Simulation summary

Formula & Space group & Functional & Magnetic moment [μB/atom] \\
\hline
rhombohedral MgZrN₂ & #166 & DFT (r2SCAN) & 0.00 \\
rhombohedral NiInSn & #166 & DFT (r2SCAN) & 0.00 \\
orthorhombic GaTeCl & #58 & vdW-DF-cx & 0.00 \\
rhombohedral In₃Te₄ & #166 & r2SCAN+rVV10 & 0.00 \\